Computed values

When Hf3Co2Ga4 [P-6, hexagonal] is calculated with DFT-PBEsol, the elastic stiffness coefficient c33 is 170.5 GPa, the elastic stiffness coefficient c44 is 107.4 GPa and the Poisson's ratio νH in the Hill approximation is 0.326.

When Ba2La4Sb3O2 [I4/mmm, tetragonal] is calculated with DFT-PBEsol, the elastic stiffness coefficient c33 is 86.09 GPa, the elastic stiffness coefficient c44 is 23.10 GPa, the Poisson's ratio νH in the Hill approximation is 0.277, the longitudinal wave speed cL in a polycrystal is 3.858 km/s, the transverse elastic wave velocity in the polycrystal is 2.144 km/s and the elastic Debye temperature θD is 230.1 K.

We ran DFT-PBEsol on Hf6VCN6 [I4/mmm, tetragonal] and found that its elastic stiffness coefficient c33 is 530.1 GPa, its elastic stiffness coefficient c44 is 128.2 GPa and its Poisson's ratio νH in the Hill approximation is 0.247.

We ran DFT-PBEsol on ZrTa4C5 [I4/mmm] and found that its elastic stiffness coefficient c33 is 727.3 GPa, its elastic stiffness coefficient c44 is 182.6 GPa, its Poisson's ratio νH in the Hill approximation is 0.218, its longitudinal wave speed cL in a polycrystal is 6.918 km/s, its transverse elastic wave velocity in the polycrystal is 4.155 km/s and its elastic Debye temperature θD is 610.7 K. Experiment gives ZrTa4C5 (Fm-3m) a Poisson's ratio of 0.212 (298 K, about 89% dense).